Computed values

1. cubic SrO(100)/P-AuBr(001) junction: r²SCAN+rVV10 with HSE06 band edges hole barrier from SrO into AuBr -0.0230 eV, electron barrier from AuBr into SrO 2.25 eV
2. I4/mmm Na2HgO2(001) on P63/mmc BN(0001): r²SCAN+rVV10 with HSE06 band edges hole barrier from Na2HgO2 into BN 2.15 eV, electron barrier from BN into Na2HgO2 -0.578 eV
3. tetragonal NbP(001) on kesterite Cu2ZnSnS4(001): r²SCAN+rVV10 with HSE06 band edges (remark: this method failed a lab check: a barrier's change between two metals on one substrate) Schottky barrier Φ_n 0.433 eV, Schottky barrier Φ_p 0.896 eV
4. hexagonal MoSe2(0001)/rhombohedral Al4C3(0001) interface: r²SCAN+rVV10 work of separation (WoS) 0.583 J m-2, shortest interatomic distance across the interface 2.83 Å, interface dipole potential step ΔV 0.171 eV
5. vertical ScOBr/SnSe2 heterostructure of monolayers: HSE06 with r²SCAN's spin-orbit shift calculated bandgap of SnSe2 1.45 eV, calculated bandgap of ScOBr 4.83 eV
6. orthorhombic YSi(001)/tetragonal MoO2(100) interface: r²SCAN+rVV10 work of separation (WoS) 1.69 J m-2, shortest interatomic distance across the interface 1.74 Å, contact potential across the interface -2.82 eV
7. R-3 MnTiO3(0001) on Fm-3m SrO(100): r²SCAN+rVV10 work of separation (WoS) 1.21 J m-2, shortest interatomic distance across the interface 1.94 Å, interface dipole potential step ΔV 0.0814 eV
8. F-43m YNiSb(110) on F-43m GaP(110): r²SCAN+rVV10 work of separation (WoS) 1.47 J m-2, shortest interatomic distance across the interface 2.29 Å, interface dipole potential step ΔV -1.14 eV
9. TiSi2(021) [Cmcm]/marcasite-type NiSb2(010) interface: r²SCAN+rVV10 work of separation (WoS) 1.61 J m-2, shortest interatomic distance across the interface 2.29 Å, contact potential across the interface 0.220 eV
10. NbRe on an a-ZrO2 substrate: DFT (r2SCAN) (remark: a learned potential made the glass; this method failed a lab check: effective work function on HfO₂) EWF 3.96 eV
11. CsCl-type LiTl(100) on monoclinic ZrO2(11-1): r²SCAN+rVV10 with HSE06 band edges (remark: this method failed a lab check: a barrier's change between two metals on one substrate) Schottky barrier Φ_n 0.593 eV, Schottky barrier Φ_p 4.61 eV
12. In0.5Ga0.5As0.25P0.75/In0.5Al0.3125Ga0.1875As0.8125P0.1875 on InP(001): HSE06 + spin-orbit coupling electron barrier from In0.5Ga0.5As0.25P0.75 into In0.5Al0.3125Ga0.1875As0.8125P0.1875 -0.00679 eV, hole barrier from In0.5Ga0.5As0.25P0.75 into In0.5Al0.3125Ga0.1875As0.8125P0.1875 0.0410 eV, calculated bandgap of In0.5Ga0.5As0.25P0.75 1.21 eV, calculated bandgap of In0.5Al0.3125Ga0.1875As0.8125P0.1875 1.24 eV
13. indium in copper at 550 K: DFT (r2SCAN) free energy of grain boundary segregation -0.578 eV, ΔE_seg (deepest site) -0.925 eV, volume increase per atom of solute in solid solution 9.81 Å3
14. half-Heusler VFeSb(110)/tetragonal SnO2(100) interface: r²SCAN+rVV10 work of separation (WoS) 2.59 J m-2, shortest interatomic distance across the interface 1.78 Å, interface dipole potential step ΔV -1.55 eV
15. ZrCuGe2 (space group P4/nmm), (112) facet: DFT (r2SCAN) work function Φ 4.46 eV
16. interface of Si0.46875Ge0.4375Sn0.09375 with Si0.71875Ge0.28125 grown on Si(001): HSE06 + spin-orbit coupling electron barrier from Si0.46875Ge0.4375Sn0.09375 into Si0.71875Ge0.28125 -0.0323 eV, hole barrier from Si0.46875Ge0.4375Sn0.09375 into Si0.71875Ge0.28125 0.501 eV, calculated bandgap of Si0.46875Ge0.4375Sn0.09375 0.446 eV, calculated bandgap of Si0.71875Ge0.28125 0.915 eV